Crystal & Symmetry & Case & Method & Result \\
\hline
strontium orthogermanate (Sr$_2$GeO$_4$) & P2$_1$/c, No. 14 & germanium-site vanadium & HSE06 & zero phonon line (hole capture at charge 0) 3.55 eV; relaxation energy (hole capture at charge 0) 1.29 eV; mean phonon energy (hole capture at charge 0) 81 meV; lower bound on the Huang Rhys factor (hole capture at charge 0) 16.0; classical barrier to nonradiative capture (hole capture at charge 0) 0.99 eV; emission peak if radiative (hole capture at charge 0) 2.26 eV \\
BaMg$_2$O$_7$Si$_2$ & C2/c, No. 15 & (001)-oriented surface, terminated by MgO over O, from the bulk band edges & r2SCAN & electron affinity 0.88 eV \\
Au$_3$K$_3$Sb$_2$ & R$\bar{3}$m, No. 166 & antisite potassium on the gold sublattice & r2SCAN+rVV10 with HSE06 band edges & transition level above valence band (+1/0) 0.16 eV; transition level below conduction band (+1/0) 1.23 eV \\
ZrO2 & Pca21 & Ta on Zr's site & r2SCAN with HSE06 band edges & emission width at 300 K (hole capture at charge 0) 0.60 eV \\
KNbS$_2$ & P6$_3$/mmc, No. 194 & (10$\bar{1}$0)-oriented surface, terminated by a half layer of KNb over S & r2SCAN & calculated gap at face 0.00 eV \\
AuInSe$_2$ & I$\bar{4}$2m, No. 121 & (103)-oriented surface, terminated by Se over In, from the bulk band edges & r2SCAN+rVV10 & ionization potential 6.03 eV \\
Sr$_x$Cr$_{1-x}$O (x = 0.938) & Fm$\bar{3}$m, No. 225 & randomly mixed alloy & r2SCAN & mixing energy 31.7 meV/atom; interaction parameter 1.084 eV per shared site; density 5.01 g/cm³; volume above Vegard's law 0.8 % \\
CuInSiTe$_4$ & I$\bar{4}$, No. 82 & (001)-oriented surface, terminated by a half layer of Te over Si, from the bulk band edges & r2SCAN+rVV10 & ionization potential 5.27 eV \\
AgCu3O2 & R-3m & (01-15) surface, ending in half a plane of AgCu over O, from the bulk band edges & r2SCAN & ionization potential 5.28 eV \\
AuCuS$_3$Se & P2$_1$/m, No. 11 & (10$\bar{1}$)-oriented surface, terminated by Se over 2 S, from the bulk band edges & r2SCAN & ionization potential 5.58 eV \\
IrSc$_3$Zn$_2$ & Cmmm, No. 65 & (110)-oriented surface, terminated by a half layer of Sc over Zn, Sc and Ir & r2SCAN & work function 3.26 eV \\
As$_{26}$Ga$_{27}$N & P1, No. 1 & nitrogen-site oxygen, in the growth regime where the defect forms most readily & r2SCAN with HSE06 band edges & formation energy with Fermi level in mid gap 0.69 eV \\
chalcopyrite AlAs$_2$In & I$\bar{4}$2d, No. 122 & (001)-oriented surface, terminated by a half layer of InAl over 2 As & r2SCAN+rVV10 & mean surface energy 1.13 J/m²; empty surface states below conduction bottom 0.14 eV; mean tensile surface stress averaged over directions 0.3 N/m \\
Bi$_2$SSe$_2$ & Pnma, No. 62 & sulfur interstitial, in the growth regime where the defect forms most readily & r2SCAN+rVV10 with HSE06 band edges & formation energy with Fermi level in mid gap 1.08 eV \\
nickel selenite (NiSeO$_3$) & C2/m, No. 12 & - & HSE06 & calculated layer band gap 4.61 eV \\
orthorhombic magnesium tin nitride & - & nitrogen-site oxygen, 4a (0.08, 0.62, 0.38) & HSE06 & transition level above valence band (+1/0) 2.24 eV; transition level below conduction band (+1/0) 0.03 eV \\